unsupported (001) nanosheet comprising 6 cationic layers of orthorhombic Pca21-ZrO2, clean slab at +3% equibiaxial strain, polar axis along [001], surfaces named for the initial (as-cut) polarization direction by r2SCAN on r2SCAN+rVV10 geometries (remark: not checked against measurements; the film left that phase as it relaxed, and what it became depends on the search) → surface excess energy per unit area, averaged over both sides and referenced to the equally strained crystal 1.332 J/m^2, total energy referenced to the zero-strain bulk monoclinic phase (space group P21/c) 505.2 meV per cation, vacuum level offset ΔE_vac (positive polar face minus negative polar face) -0.01 eV
a free-standing (101) film of 3 cation layers cut from polar orthorhombic (Pca21) HfO2, polar axis c, bare, faces named by its polarization as cut by PBEsol on r2SCAN+rVV10 geometries (remark: not checked against measurements; the film left that phase as it relaxed, and what it became depends on the search) → slab energy in excess of the bulk crystal divided by the total area of both surfaces 1.631 J/m^2, energy measured from that of the bulk P21/c monoclinic structure 1295.4 meV per cation, vacuum level offset ΔE_vac (positive polar face minus negative polar face) 0.00 eV
a free-standing (100) film of 8 cation layers cut from tetragonal (P42/nmc) Hf0.5Zr0.5O2, indexed on a 3.6 × 3.6 × 5.2 Å cell, Hf and Zr in alternate planes, at -3% biaxial strain, bare by r2SCAN+rVV10 (remark: not checked against measurements; the film left that phase as it relaxed, and what it became depends on the search) → surface excess energy per unit area, averaged over both sides and referenced to the equally strained crystal 1.660 J/m^2, total energy referenced to the zero-strain bulk monoclinic phase (space group P21/c) 575.4 meV per cation, unsigned vacuum potential jump ΔV_vac between opposite faces 0.19 eV